Calculated properties

crystal	space group	case	method	remark	result
dried a-SiO2 with strained, exposed Si atoms and 1.4 free OH groups per nm²	-	C atom (in C2F3O2; bonded to 2 O and C) of reacted CF3COOH (split into C2F3O2 (on Si) and H (on O)), coverage 0.69 × 10¹⁴ cm⁻²	r2SCAN+rVV10	one small patch, and a learned potential made the glass; the surface is metastable, as it has a lower form; other products may be lower	smallest bonded C–O distance 1.20 Å; largest bonded C–O distance 1.33 Å; C–C bond length 1.54 Å; height z (z = 0 at the top heavy atom of the adsorbate-free surface) 1.0 Å
gaseous NbMe	-	name: methylniobium	binary-encounter-Bethe (BEB) theory on Hartree-Fock orbitals with an ωB97M-V threshold	not checked against measurements; Hartree-Fock's electronic state may differ from DFT's	total cross section for ionization by electron impact at 8 eV 0.373 Å²; total cross section for ionization by electron impact at 10 eV 1.22 Å²; total cross section for ionization by electron impact at 12 eV 2.34 Å²; total cross section for ionization by electron impact at 15 eV 3.84 Å²; total cross section for ionization by electron impact at 20 eV 6.01 Å²; total cross section for ionization by electron impact at 30 eV 8.34 Å²
the gas-phase reaction MoCl5I → MoCl5 + I	-	-	a collision-limit estimate on CCSD(T)//PBE0-D3(BJ)	not checked against measurements; at the collision or kT/h limit	log10 of the upper limit to the high-pressure-limit rate constant (s⁻¹) at 200 °C 13.0
wurtzite AlN	P63mc	P on Al's site, charge -1, spin 1/2, about Cs symmetry, nucleus: Al with 4 N at 1.82 to 1.91 Å, 3.5 Å from the atom with the most spin, mean of 2 alike	r2SCAN on HSE06 geometries	this charge is never the stable one	²⁷Al CQ -6.45 MHz; spin density integrated over the atom's Voronoi cell 0.002 electrons
Ba-doped SrTiO3 perovskite (4 Ba replacing Sr per 8 f.u.)	-	one quasi-random cell, (110) film at +2% biaxial strain, space group Cc, pseudocubic axes a ≤ b	PBEsol	not checked against measurements; for one orientation of the dopants; omits the quantum motion that keeps real SrTiO3 non-polar; includes local shifts around the defects	mean polar off-centring of titanium along the a axis 0.093 Å; mean Ti polar displacement along the b axis 0.093 Å; average polar displacement of Ti along c 0.139 Å
low-density non-crystalline InGaZnO4 (mass density 4.75 g/cm³)	-	In atom (bonded to 4 O; to 5 O without the defect; 2.44 Å from the defect) at an O vacancy holding two H (charge 0; as two H on metals; the missing O was bonded to 2 In and 1 Ga; nearest metals Ga at 1.7 Å, In at 2.0 Å, In at 2.4 Å, Ga at 3.3 Å and Zn at 3.8 Å)	HSE06 on r2SCAN geometries	such values missed their lab check, which had only other elements; a learned potential made the glass	¹¹⁵In NMR quadrupolar coupling parameter C_Q -430 MHz
gas-phase formation of Ti(HCOO)Cl3 and HCl from TiCl4 and HCOOH by protonolysis	-	-	r2SCAN-D4 on a saddle from the learned potential OrbMol-v2	not checked against measurements; DFT didn't confirm this saddle	electronic energy of the singlet transition state relative to the separated reactants 10.2 kJ mol⁻¹
SiH3(NMe2) adsorbed on bare β-Si3N4(0001)	-	intact molecule, surface coverage 0.67 nm^-2	r2SCAN+rVV10	the surface is metastable, as it has a lower form; at best metastable, as a reacted form is lower in r2SCAN+rVV10	surface deformation energy 0.54 eV; ΔE_def of the adsorbate 0.46 eV; E_int between the deformed adsorbate and surface -3.26 eV; ΔEc,nl on adsorption (nonlocal dispersion term) -0.40 eV